Ag2ZnIn2S5 [Cm], Sn incorporated on the In sublattice (Sn_In), site 2a at 0.6 0 0.61, in the growth that favours it most by r²SCAN with HSE06 band edges (remark: further charges may be stable) -> formation energy with the Fermi level at midgap 0.21 eV
Ti3GeO8 [C222], self-trapped electron by r²SCAN (remark: no self-trapped carrier was found) -> stabilisation energy of the self-trapped state 0.00 eV
Sr4BiI5 [C2/m], C incorporated on the Bi sublattice (C_Bi) by r²SCAN+rVV10 with HSE06 band edges (remark: further charges may be stable) -> trap level E_t − E_v (0/−1) 0.79 eV, trap depth E_c − E_t (0/−1) 1.19 eV
La3CuSiSe7 [P63], Cu monovacancy (V_Cu) by HSE (remark: further charges may be stable) -> trap level E_t − E_v (+1/0) 0.08 eV, trap depth E_c − E_t (+1/0) 2.19 eV, trap level E_t − E_v (0/−1) 0.22 eV, trap depth E_c − E_t (0/−1) 2.06 eV
thorium tetraboride [P4/mbm], (211) slab, terminated by B over B and ThB4 by r²SCAN -> change in distance of the outermost B atoms from the slab midplane on relaxation -0.08 Å
Y5Sb3 [P63/mcm], (0001) slab, terminated by 2 Y over Y3Sb3 by r²SCAN+rVV10 -> workfunction 3.03 eV
Te2Se [R3m] by r²SCAN+rVV10 -> energy cost of exfoliation per unit area (ΔE_exf) 20.6 meV/Å², E_exfoliation 98 meV per atom, exfoliation energy relative to a lower-energy bulk stacking 22.5 meV/Å², electrostatic potential step across the monolayer 0.61 eV
SnTa2O6 [C2/c], (001) slab, terminated by O over O and O by r²SCAN -> surface energy 0.86 J/m^2
Zn3BeO4 [Pmn21], O monovacancy (V_O), site 4b at 0.22 0.68 0.6 by r²SCAN with HSE06 band edges (remark: further charges may be stable) -> trap level E_t − E_v (+2/0) 1.89 eV, trap depth E_c − E_t (+2/0) 1.59 eV
C9H10AgNO3 [P21], (001) slab, terminated by H over H and C, from the bulk band edges by HSE -> valence band maximum below the vacuum level 5.89 eV
Cr3Si-type Nb3Si, (100) slab, terminated by half a layer of Nb over Nb2Si by r²SCAN -> surface energy 2.30 J/m^2
alpha-aluminium oxide [R-3c], B incorporated on the O sublattice (B_O) by HSE (remark: further charges may be stable) -> zero-phonon line for hole capture in charge state +1 4.28 eV, E_rel (h⁺ capture at q = +1) 1.56 eV, average phonon energy for hole capture in charge state +1 93 meV, lower bound on the HR factor for hole capture at charge +1 16.8, classical barrier height E_b for nonradiative h⁺ capture at q = +1 1.19 eV, emission maximum assuming radiative hole capture by a center of charge +1 2.72 eV